First-principles data

## the aqueous cleavage of the Si-C bond of Si(CH2SiH3)2F-CH2SiH3 (a cluster model of SiC or SiCO) by acid hydrolysis with H3O⁺, 3 further explicit waters, etchant at 1 mol/L, direct path with no adduct
ωB97M-V/SMD//B3LYP-D4 results
remark: this method missed its lab check; probably too high, as the hydronium must stay beside the bond
Gibbs energy barrier at 25 °C (largest rise from the reactants or any minimum reached first): 171.0 kJ/mol
log10 of the Eyring rate per bond in s⁻¹ (25 °C, 1 mol/L of etchant): -17.2
log10 of the second-order Eyring rate constant per bond in L mol⁻¹ s⁻¹ (25 °C, dilute limit): -17.2

## amorphous In2O3, O atom (bonded to 3 In; 3.92 Å from the defect) at interstitial H (charge -1; as H on metal; nearest metals In at 2.0 Å, In at 2.0 Å, In at 2.6 Å, In at 2.8 Å and In at 3.4 Å)
r2SCAN results
remark: not checked against measurements; a learned potential made the glass; usually not the lowest form at this charge; without the cell's charged background, about 0.2 eV higher per unit of positive charge; with the core hole its sign may differ
initial-state O 1s binding-energy shift (relative to its element's mean in the defect-free film): -0.05 eV
initial-state O 1s binding-energy shift (relative to the same atom without the defect): -0.03 eV

## otherwise bare amorphous Al2O3 slab carrying 9.9 adsorbed HCl per nm², 1.11 nm² supercell
r2SCAN+rVV10 results
remark: a rebuilt layer, which a real surface needn't reach; one patch of a glass that a learned potential made
highest occupied level of the slab's upper half (relative to vacuum): -8.31 eV
lowest unoccupied level of the slab's upper half (relative to vacuum): -3.19 eV

## a free-standing (112) film of 8 cation layers cut from tetragonal (P42/nmc) ZrO2, indexed on a 3.6 × 3.6 × 5.2 Å cell, with 1 × (3 O replaced by 2 N) on each face per 37 Å² cell
HSE06 on r2SCAN+rVV10 geometries results
remark: not checked against measurements; it may have no barrier to the lower form; only metastable; the k-mesh can miss a band edge
ionisation energy (face with the higher vacuum level): 5.89 eV
ionisation energy (face with the lower vacuum level): 5.70 eV
electron affinity (face with the higher vacuum level): 1.37 eV
electron affinity (face with the lower vacuum level): 1.19 eV
calculated band gap (counting any surface states): 4.52 eV

## gaseous InF2(NH2), name: amidodifluoroindium
ωB97M-V//ωB97X-D3(BJ) results
change in the cation's energy on relaxing from the neutral's geometry: -0.94 eV
change in the anion's energy on relaxing from the neutral's geometry: -1.05 eV

## Al adatom on Al-terminated L12 Al3Sc(110), non-reconstructed surface, lowest-γ termination
PBEsol results
remark: the same calculation in r2SCAN missed its lab check on pure metals' adatoms
migration barrier (along [001]): 0.90 eV
activation energy of diffusion, formation plus migration (along [001], stoichiometric crystal at 300 °C): 1.13 eV
migration barrier (across [001]): 0.69 eV
activation energy of diffusion, formation plus migration (across [001], stoichiometric crystal at 300 °C): 0.91 eV

## non-crystalline Si3N4 with 4.3 surface NH2 and 4.3 surface NH per square nanometer, reaction Ru(tmm)(CO)3 → Ru(tmm)(CO)2* + CO (Ru(tmm)(CO)3 = tricarbonyl(trimethylenemethane)ruthenium) at a full inhibitor layer of hexafluoroacetylacetone (enol) (bound by Hhfac + NH2* → C5HO2F6* + NH3; 1.7 per nm²), 1.16 nm² supercell, gas pressure 10 Pa
transition-state theory on rev-vdW-DF2//r2SCAN+rVV10 results
remark: not checked against measurements; an unconfirmed saddle; its edge-sharing tetrahedra may be unusually reactive; one patch of a glass that a learned potential made; the slab has a lower form; with estimated vibrations
log10 of the rate constant of the reaction from the adsorbed state in s⁻¹ (250 °C): -11.3

## interstitial Ge in organosilicate glass (SiCOH) with a CH3/Si ratio of 2/3, energetically preferred site of each cell, arithmetic mean over cells
r2SCAN+rVV10 on r2SCAN geometries results
remark: not checked against measurements; the glass is a bond-switching model
transition level above valence band (+2/+1): 1.70 eV
transition level above valence band (+1/0): 1.75 eV